- α-cristobalite SiO2(101) with 2.4 OSiMe3 and 2.4 OH per nm², Nb atom (bonded to 5 Cl, and to O of the surface) of intact adsorbed NbCl5, coverage 0.61 per nm²: r2SCAN+rVV10 (remark: one of several forms of this termination) shortest Nb–Cl bond length 2.27 Å, longest Nb-Cl bond distance 2.36 Å, d(Nb–O_surf) 2.33 Å, height h above the top non-H atom of the adsorbate-free slab -1.2 Å